First-principles data

InGaZnO4 in the amorphous state, O atom (bonded to 2 In and 2 Ga; 2.94 Å from the defect) at an O vacancy holding two H (charge 0; as two H on metals; the missing O was bonded to 3 In and 1 Zn; nearest metals In at 2.1 Å, In at 2.3 Å, Zn at 2.3 Å, In at 2.4 Å and Zn at 2.9 Å) | HSE06 on r2SCAN geometries (remark: such values missed their lab check; a learned potential made the glass; includes a lasting rearrangement of the glass) | quadrupole coupling C_Q of ¹⁷O: 2.19 MHz